RuCeAsO (P4/nmm, tetragonal) by r2SCAN meta-GGA (remark: doubtful: it includes the strain energy of another functional's geometry) => ΔHf -2.07 eV atom⁻¹
NbGa (I41/amd) by DFT (PBEsol) => ΔHf -0.37 eV atom⁻¹
Pb4Na2Rb2Sb3As (Cm, monoclinic) by DFT (PBEsol) => ΔHf -0.24 eV atom⁻¹
Al2Ga5InN2P6 (Cm, monoclinic) by SOGGA (remark: doubtful: it includes the strain energy of another functional's geometry) => ΔHf -0.22 eV atom⁻¹
InAl2B3P3Sb3 (P31m, trigonal) by HSE06 hybrid DFT => ΔHf -0.08 eV atom⁻¹
Ru16SiGe (C2/m, monoclinic) by SOGGA (remark: doubtful: it includes the strain energy of another functional's geometry) => ΔHf 0.02 eV atom⁻¹
PdCoP (P4/nmm, tetragonal) by MACE-MPA-0 (machine-learned potential) => ΔHf -0.60 eV atom⁻¹
NbMo2TiTe4Se4 (Pm, monoclinic) by mBEEF (remark: doubtful: it includes the strain energy of another functional's geometry) => ΔHf -0.54 eV atom⁻¹
Sc5PS4 (Immm, orthorhombic) by r2SCAN-L (remark: doubtful: it includes the strain energy of another functional's geometry) => ΔHf -1.98 eV atom⁻¹
Pt5Ag3Mn (Imm2, orthorhombic) by r2SCAN meta-GGA (remark: doubtful: it includes the strain energy of another functional's geometry) => ΔHf -0.12 eV atom⁻¹
InAg3 (P63/mmc, hexagonal) by r2SCAN+D3(BJ)+SOC => ΔHf -0.06 eV atom⁻¹
Al2LaSr2Ge4 (C2/m, monoclinic) by DFT (PBEsol) => ΔHf -0.56 eV atom⁻¹
Cu2Ti3Hf (P4mm, tetragonal) by HSE06 hybrid DFT (remark: doubtful: it includes the strain energy of another functional's geometry) => ΔHf -0.09 eV atom⁻¹
Ni3Cs2S4 (Fmmm, orthorhombic) by SevenNet-0+D3(BJ) (machine-learned potential) => ΔHf -0.82 eV atom⁻¹
antiperovskite SnBa3O (Pm-3m, cubic) by AM05 => ΔHf -1.53 eV atom⁻¹
ZnCrZr2 (P4/mmm, tetragonal) by PET-OMat-S (machine-learned potential) => ΔHf -0.06 eV atom⁻¹
In2Al2PSb3 (Cmm2) by r2SCAN meta-GGA => ΔHf -0.27 eV atom⁻¹
Pb4S3Se (Pmmn, orthorhombic) by PET-OMAD-S (machine-learned potential) => ΔHf -0.54 eV atom⁻¹
NbTaO5 (Pmc21, orthorhombic) by LAK (remark: doubtful: it includes the strain energy of another functional's geometry) => ΔHf -2.92 eV atom⁻¹
Ag3Ca3As2Sb (P-62m, hexagonal) by r2SCAN+rVV10 => ΔHf -0.88 eV atom⁻¹
PdNi4Co5Fe2 (C2/m, monoclinic) by HSE06 hybrid DFT (remark: doubtful: it includes the strain energy of another functional's geometry) => ΔHf -0.15 eV atom⁻¹
Ga2CdSiAs4 (I-42m, tetragonal) by PET-OMat-S (machine-learned potential) => ΔHf -0.21 eV atom⁻¹
Ba4SbBiO (I4mm) by MS1 (remark: doubtful: it includes the strain energy of another functional's geometry) => ΔHf -1.60 eV atom⁻¹
Ag2ClBr (I-42d, tetragonal) by r2SCAN meta-GGA => ΔHf -0.54 eV atom⁻¹
Sr6N2OF3 (C2/m, monoclinic) by HSE06 hybrid DFT (remark: doubtful: it includes the strain energy of another functional's geometry) => ΔHf -2.11 eV atom⁻¹
PtKRbTe2 (Imm2, orthorhombic) by SevenNet-l3i5+D3(BJ) (machine-learned potential) => ΔHf -0.80 eV atom⁻¹
Cr4CuZnSe8 (F-43m, cubic) by DFT-LDA => ΔHf -0.40 eV atom⁻¹
Sc6Ag5AuAl6 (P3) by r2SCAN meta-GGA => ΔHf -0.47 eV atom⁻¹
SiO2 (P6322, hexagonal) by DFT (PBEsol) => ΔHf -2.76 eV atom⁻¹; vs experiment: SiO2 (phase not stated): formation enthalpy = -217.7 kcal/mol (298 K, crystalline)
Pd2MoGe3 (Pmc21, orthorhombic) by r2SCAN meta-GGA => ΔHf -0.33 eV atom⁻¹
CuPS3 (C2/m, monoclinic) by DFT (PBEsol) => ΔHf -0.21 eV atom⁻¹
Nb7TaP8 (Cmm2, orthorhombic) by HSE06 hybrid DFT => ΔHf -1.18 eV atom⁻¹